When a W atom (bonded to 1 H at 2.02 Å, 1 O at 2.05 Å and 8 W at 2.62 to 3.43 Å; bonded to the added H; in the electrode's outer plane that the polarization points towards) at H on O's site (1.1 Å outside the electrode's outer plane that the polarization points towards) in a stack of o-phase Hf0.5Zr0.5O2 with W(001) top and bottom electrodes and 6.0 added O per nm² is calculated with PBEsol ΔSCF on r²SCAN geometries (remark: atoms' shifts narrowly missed their lab check; one small model of the interface; the stack has a lower, rebuilt form; includes a wider rearrangement of the stack), the W 4f CLS vs. the same atom with the defect absent is -0.41 eV, the ΔEB^initial(W 4f) vs. the same atom without the defect is -0.43 eV and the core-hole screening contribution to the W 4f shift with respect to the same atom in the absence of the defect is 0.02 eV.
When a W atom (bonded to 6 S at 2.39 to 2.40 Å; 3.1 Å into the monolayer WS2 from the interface) in a stack of amorphous HfO2 on monolayer WS2 is calculated with PBEsol ΔSCF on HSE06+D3(BJ) geometries (remark: atoms' shifts narrowly missed their lab check; one small model of the interface), the core-level W 4f binding-energy shift (relative to the mean line inside the monolayer WS2) is 0.00 eV, the initial-state part of the W 4f shift (relative to the mean line inside the monolayer WS2) is 0.00 eV and the final-state (screening) part of the W 4f shift (relative to the mean line inside the monolayer WS2) is 0.00 eV.
We ran r²SCAN ΔSCF on a W atom (bonded to 1 O at 2.17 Å and 10 W at 2.68 to 3.21 Å; bonded to the added O; 4.4 Å into the electrode from the electrode's outer plane) at interstitial O (3.5 Å into the electrode from the electrode's outer plane) in a stack of W(110)/m-HfO2(010)/W(110) stack with 5.6 extra O atoms per nm² (remark: atoms' shifts narrowly missed their lab check; one small model of the interface) and found that its W 4f CLS vs. the same atom with the defect absent is 0.28 eV.
We ran HSE06 ΔSCF on r²SCAN geometries on a vacant S site adjacent to substitutional C on the S site (Va_S–C_S) in 2H-WS2 [P63/mmc, hexagonal] (2H polytype, at the measured lattice, charge 0, atom: W with 1 C at 1.97 Å and 4 S at 2.37 to 2.39 Å, 2.0 Å from the defect) (remark: such values missed their lab check, which had only other elements) and found that its ΔEB(W 4f) relative to the perfect crystal is -0.13 eV.
When substitutional W on the Ga site (W_Ga) in hexagonal GaN (charge +3, atom: W with 4 N at 1.88 Å, part of the defect) is calculated with HSE06 ΔSCF on r²SCAN geometries (remark: such values missed their lab check, which had only other elements; the reference defect: metastable, as the same atoms form a lower defect), the W 4f core-level shift with respect to the tungsten interstitial in the 0 charge state is 5.95 eV.
When interstitial O adjacent to substitutional W on the In site (O_i–W_In) in monoclinic InGaZnO4 [P2/m, monoclinic] (Ga and Zn ordered in rows, charge +3, on the In site with 6 O at 2.17 to 2.23 Å and the O site with 1 Ga at 1.94 Å and 3 In at 2.21 to 2.23 Å, atom: W with 7 O at 1.88 to 2.24 Å, part of the defect) is calculated with r²SCAN ΔSCF (remark: such values missed their lab check, which had only other elements; less sure, as charge may have moved towards the hole), the W 4f BE shift referenced to the tungsten-on-gallium defect with charge +3 is -0.25 eV and the final-state relaxation contribution to the W 4f BE shift (reference: W on the Ga sublattice at charge +3) is -0.17 eV.
When a vacant Se site adjacent to substitutional N on the Se site (Va_Se–N_Se) in 2H-WSe2 (2H polytype, at the measured lattice, charge +1, atom: W with 1 N at 1.95 Å and 4 Se at 2.50 to 2.51 Å, 1.9 Å from the defect) is calculated with HSE06 ΔSCF on r²SCAN geometries (remark: such values missed their lab check, which had only other elements), the ΔEB(W 4f) relative to the perfect crystal is 0.73 eV.
We ran r²SCAN ΔSCF on HSE06+D3(BJ) geometries on a W atom (bonded to 5 Se at 2.49 to 2.53 Å and 2 W at 3.09 to 3.11 Å; 2.5 Å from the defect's centre; 3.1 Å into the monolayer WSe2 from the interface) at a Se vacancy (charge 0; 1.6 Å into the monolayer WSe2 from the interface) in a stack of a-HfO2/1L-WSe2 heterostructure (remark: atoms' shifts narrowly missed their lab check; one small model of the interface) and found that its W 4f CLS vs. the same atom with the defect absent is -0.01 eV.